{"formula": "Ti5Si3", "sg": "#193", "case": "Cu_Si", "xc": "r2SCAN", "magnetic moment of Cu [μB]": 0.0, "relaxation volume [Å³]": -0.1, "shortest Cu-Ti distance [Å]": 2.57, "shortest Cu-Si distance [Å]": 2.99}
{"formula": "ZrC", "sg": "#225", "case": "Cu diffusion by exchange with a vacancy, on C's site, paired with a vacancy of C", "xc": "r2SCAN", "magnetic moment of Cu (in the lowest state) [μB]": 0.0, "relaxation volume (in the lowest state) [Å³]": 11.3, "shortest Cu-Zr distance (in the lowest state) [Å]": 2.53}
{"formula": "AlV2C", "sg": "#194", "case": "Cu_i", "xc": "r2SCAN", "magnetic moment of Cu [μB]": 0.0, "relaxation volume [Å³]": 11.4, "shortest Cu-Al distance [Å]": 2.14, "shortest Cu-V distance [Å]": 2.69}